First-principles data

formula, symmetry, system, method, remark, ionisation energy [eV]
(010)-oriented NiRb4O4 surface, C2/m, slab thickness = 12.7 Å, HSE06, doubtful: this k-mesh is coarse for a metal, 4.37
LiP (lithium monophosphide), P2_1/c, "(010) surface, slab thickness = 12.3 Å", HLE17, -, 5.12
Na2ZrCl6 (sodium zirconium chloride), R-3, "sheet, N = 2 layers", LDA, -, 8.27
(100)-oriented Bi2Ba4O surface, I4mm, slab thickness = 10.4 Å, PBEsol, -, 2.29